Computed values

compound & space group & case & theory & remark & result & lab value \\
\hline
(100) orthorhombic SnSiO₄ surface & Pmn2₁, No. 31 & 6.0 Å thick film & DFT-PBE & - & nearest-neighbor distance averaged over all atoms 1.779 Å; slab thickness between the outermost nuclei 6.099 Å; minimum distance between any two atoms 1.646 Å & - \\
(112̄0) wurtzite indium arsenide surface & P6₃mc, No. 186 & 8.6 Å thick film & PBEsol+D3(BJ) & - & IP 5.1 eV & InAs (F-43m): ionisation energy = 5.42 eV \\
orthorhombic WRe₃O₁₂ & Pmm2, No. 25 & N_{O} defect (site 1 of 12), 4.17% N doping & rVV10 & doubtful & near-Fermi-level density of states (DOS, window half-width ≈ 0.4 eV) 0.269 states/eV per atom & - \\
trigonal indium antimonide & P3m1, No. 156 & Ga_{In} defect, 1 out of 18 & DFT-PBE & - & a-axis length 4.667 Å; c-axis lattice parameter 7.688 Å; avg. dopant–NN distance (4 neighbors) 2.735 Å; per-atom volume change ΔV/V0 -0.922 % & - \\
orthorhombic In₅P₃Sb₂ & Imm2, No. 44 & - & DFT-r2SCAN & - & ΔHf -0.3 eV/atom & - \\
Ir2Ni & - & (0001) film, about 13 Å thick ({111} on the underlying cubic axes), with Pd for the outermost Ir & DFT-PBE & - & total magnetic moment per atom 0.2 μB per atom & - \\
(112̄0) rhombohedral AgInAsI surface & R3m, No. 160 & 8.6 Å thick film & DFT (LDA) & - & IP 5.5 eV & - \\
(100) monoclinic lithium nickel oxide surface & C2/m, No. 12 & 7.1 Å thick film & DFT (LDA) & - & E_vac − EF 6.7 eV & - \\
Si5C & Imm2 & (100) surface, 5.3 Å film & DFT-PBEsol & - & nearest-neighbor distance averaged over all atoms 2.026 Å; slab thickness between the outermost nuclei 4.267 Å; minimum distance between any two atoms 1.803 Å & - \\
Ga4TeSe2S & P3m1 & - & r²SCAN+D3(BJ) & - & computed maximum bandgap in the neighbourhood of the Fermi energy 1.005 eV; computed occupied-unoccupied gap 1.005 eV & - \\
(100) monoclinic B₃Al₂As₅ surface & C2, No. 5 & 4.1 Å thick film & DFT-PBEsol & - & IP 4.5 eV & - \\
tetragonal Ag₂AlGaTe₄ & I4̄, No. 82 & - & DFT-PBEsol & - & volume per atom 30 Å³ per atom & - \\
(001) rutile magnesium fluoride surface & P4₂/mnm, No. 136 & 13.7 Å thick film & HSE06+D3(BJ) & - & IP 9.6 eV & - \\
IrCuAl2 & - & (110) film, about 8 Å thick, with Ta for the outermost Al & DFT-PBE & - & E_vac − EF 4.3 eV & - \\
monoclinic Tl₃Al₂GaSe₅Te & Cm, No. 8 & - & r²SCAN+D3(BJ) & - & ΔHf -0.5 eV/atom & - \\
(112̄0) rhombohedral NiPt surface & R3̄m, No. 166 & 9.4 Å thick film & DFT-PBEsol & - & nearest-neighbor distance averaged over all atoms 2.528 Å; slab thickness between the outermost nuclei 7.898 Å; minimum distance between any two atoms 2.455 Å & - \\